{"compound": "TiPt2Zn2", "space_group": "C2/m", "system": "(001) surface, 4.4 Å film", "method": "GGA-PBEsol", "surface energy [J/m²]": 1.60}
{"compound": "Mo2TaTi", "space_group": "#63", "system": "(110) surface, film thickness 10.3 Å", "method": "r²SCAN", "surface energy [J/m²]": 2.96}
{"compound": "TiHf2NbC4", "space_group": "R3m", "system": "(11-20) surface, 6.4 Å film", "method": "HSEsol", "remark": "doubtful: it includes the strain energy of another functional's geometry", "surface energy [J/m²]": 3.82}
{"compound": "CdGa2HfO6", "space_group": "#164", "system": "(10-10) surface, film thickness 8.9 Å", "method": "r²SCAN", "surface energy [J/m²]": 0.74}
{"compound": "BaIr2", "space_group": "#212", "system": "(001) surface, film thickness 10.0 Å", "method": "GGA-PBEsol", "surface energy [J/m²]": 1.46}
{"compound": "Au4CrPd4", "space_group": "#139", "system": "(110) surface, film thickness 11.9 Å", "method": "AM05", "remark": "not the ground state; doubtful: it includes the strain energy of another functional's geometry", "surface energy [J/m²]": 1.51}
{"compound": "Mo4Nb5Ru", "space_group": "#123", "system": "(101) surface, film thickness 12.5 Å", "method": "GAM", "remark": "doubtful: it includes the strain energy of another functional's geometry", "surface energy [J/m²]": 3.64}
{"compound": "dichromium boride", "space_group": "#140", "system": "(101) surface, film thickness 11.4 Å", "method": "MACE-MPA-0 (machine-learned potential)", "surface energy [J/m²]": 3.19}
{"compound": "α-dimagnesium tricarbide", "system": "(001) surface, film thickness 7.4 Å", "method": "PET-MAD-S 1.6 (machine-learned potential)", "surface energy [J/m²]": 1.12}
{"compound": "Cu2Ge2Mg2Y", "space_group": "#166", "system": "(11-20) surface, film thickness 10.5 Å", "method": "GGA-PBEsol", "surface energy [J/m²]": 1.23}
{"compound": "Pd4Au3In2", "space_group": "C2/m", "system": "(100) surface, 8.3 Å film", "method": "WC", "remark": "doubtful: it includes the strain energy of another functional's geometry", "surface energy [J/m²]": 1.40}
{"compound": "cadmium monosulfide", "space_group": "#160", "system": "(11-20) surface, film thickness 6.2 Å", "method": "DFT-LDA", "remark": "doubtful: it includes the strain energy of another functional's geometry", "surface energy [J/m²]": 0.52}
{"compound": "InLaMgZn2", "space_group": "#119", "system": "(100) surface, film thickness 4.4 Å", "method": "r²SCAN", "surface energy [J/m²]": 1.06}
{"compound": "AlCuLaSi2", "space_group": "#119", "system": "(100) surface, film thickness 4.1 Å", "method": "HSEsol", "remark": "doubtful: it includes the strain energy of another functional's geometry", "surface energy [J/m²]": 1.35}
{"compound": "Al4Ir2NiRu", "space_group": "#99", "system": "(110) surface, film thickness 4.2 Å", "method": "GGA-PBEsol", "surface energy [J/m²]": 2.40}
{"compound": "Al2InZn2", "space_group": "#139", "system": "(100) surface, film thickness 7.9 Å", "method": "r²SCAN", "surface energy [J/m²]": 0.90}
{"compound": "CaMgSc2Zn4", "space_group": "#166", "system": "(10-10) surface, film thickness 4.1 Å", "method": "r²SCAN", "surface energy [J/m²]": 1.16}
{"compound": "Au6AgIn3", "space_group": "P21/m", "system": "(100) surface, 8.2 Å film", "method": "r²SCAN", "surface energy [J/m²]": 0.67}
{"compound": "Ca2MgWN4", "space_group": "Pmn21", "system": "(110) surface, 9.5 Å film", "method": "SCAN", "remark": "doubtful: it includes the strain energy of another functional's geometry", "surface energy [J/m²]": 0.88}
{"compound": "O6ScTaTi", "space_group": "#102", "system": "(100) surface, film thickness 4.7 Å", "method": "r²SCAN", "surface energy [J/m²]": 1.09}
{"compound": "AgBaInP2", "space_group": "#12", "system": "(001) surface, film thickness 9.1 Å", "method": "GGA-PBEsol", "surface energy [J/m²]": 0.33}
{"compound": "SnS", "space_group": "P4/nmm", "system": "(001) surface, 5.7 Å film", "method": "DFT-LDA", "remark": "doubtful: it includes the strain energy of another functional's geometry", "surface energy [J/m²]": 0.26}
{"compound": "Ti2RuNi2Al5", "space_group": "P4/mmm", "system": "(110) surface, 8.2 Å film", "method": "SOGGA", "remark": "doubtful: it includes the strain energy of another functional's geometry", "surface energy [J/m²]": 2.06}
{"compound": "MgHfZn", "space_group": "P4/nmm", "system": "(100) surface, 8.0 Å film", "method": "BEEF-vdW", "surface energy [J/m²]": 1.35}
{"compound": "MgCdHgS3", "space_group": "Imm2", "system": "(010) surface, 8.2 Å film", "method": "GGA-PBEsol", "surface energy [J/m²]": 0.42}
{"compound": "CGaTi2 MAX phase", "system": "(10-10) surface, film thickness 10.5 Å", "method": "SevenNet-l3i5 (machine-learned potential)", "surface energy [J/m²]": 2.06}
{"compound": "AsB5P2Sb2", "space_group": "#5", "system": "(100) surface, film thickness 15.3 Å", "method": "SG4", "surface energy [J/m²]": 1.86}
{"compound": "Ag3AsSe4", "space_group": "#31", "system": "(100) surface, film thickness 15.9 Å", "method": "HSE", "surface energy [J/m²]": 0.19}
{"compound": "RhTi2", "space_group": "#139", "system": "(110) surface, film thickness 10.7 Å", "method": "HSE", "remark": "doubtful: it includes the strain energy of another functional's geometry", "surface energy [J/m²]": 2.36}
{"compound": "Al2BRh6", "space_group": "#225", "system": "(111) surface, film thickness 13.5 Å", "method": "r²SCAN+SOC", "surface energy [J/m²]": 2.00}
{"compound": "Mo8Ta2W", "space_group": "#12", "system": "(001) surface, film thickness 13.6 Å", "method": "GGA-PBEsol", "surface energy [J/m²]": 3.63}
{"compound": "LaMg5Sr4", "space_group": "#123", "system": "(110) surface, film thickness 5.7 Å", "method": "r²SCAN", "surface energy [J/m²]": 0.54}